DFT results

The N$_\text{O}$–Sr$_\text{Hf}$ complex in ferroelectric orthorhombic HfO$_2$ (C1-symmetric defect at the 3-fold O site, q = 0) was studied in r2SCAN, where its N-O bond distance at the defect site equals 1.398 Å and its net μ$_{spin}$ equals 1 μB.

Within PBEsol at r²SCAN's lattice, the N$_\text{O}$–V$_\text{Al}$ complex in alpha-Al$_2$O$_3$ (defect charge +4, C1 point symmetry) is found to have a shortest N–O bond length at the defect of 1.207 Å.

N$_\text{i}$ in cubic In$_2$O$_3$ (defect charge 0, C1 point symmetry) was studied in PBEsol at r²SCAN's lattice, where its N-O bond distance at the defect site equals 1.343 Å.